First-principles data

r²SCAN+rVV10 run on amorphous Ta2O5 network, reaction Ta-O + HCl → Ta-Cl + H-O of one molecule with one Ta-O bond, at one 1.89 Å bond picked for a low transition state, with the attacked Ta bonded to 5 O, and the leaving O to 2 Ta at an angle of 160° to the bond, at the transition state (remark: a learned potential made the glass; the attacked bond doesn't fully break; a higher saddle may lie on the way) finished: distance of the departing oxygen atom from the attacked tantalum atom = 1.98 angstrom, r(Ta_attacked–Cl_molecule) = 2.94 angstrom, d(Cl_molecule–H_transferred) = 1.53 angstrom, leaving O–transferred H separation = 1.19 angstrom